Computed values

crystal & system & method & remark & rigid-layer shear mode frequency [cm⁻¹] & interlayer breathing mode frequency in the rigid-layer approximation [cm⁻¹] \\
\hline
bilayer of α-In2Se3-type Ga2Se3 (fourfold side up) on α-In2Se3-type Ga2Se3 (fourfold side down) in AbBcA CaBbC stacking & atomic planes listed from the bottom, A/B/C for anions and a/b/c for cations & optB86b-vdW & not checked against measurements & 11.5 & 23.2 \\
antiparallel bilayer of H-MoTe2 in AbA BaB stacking & atomic planes listed from the bottom, A/B/C for anions and a/b/c for cations & rev-vdW-DF2 & not checked against measurements & 18.0 & 26.5 \\
an antiparallel bilayer of WSe2 in AbA BaB stacking & sites lettered from the bottom, anions in capitals & optB86b-vdW & not checked against measurements & 15.6 & 26.3 \\
antiparallel bilayer of MoSi2N4 in AbBcBbA CbBaBbC stacking & atomic planes listed from the bottom, A/B/C for anions and a/b/c for cations & optB86b-vdW & not checked against measurements & 9.4 & 30.8 \\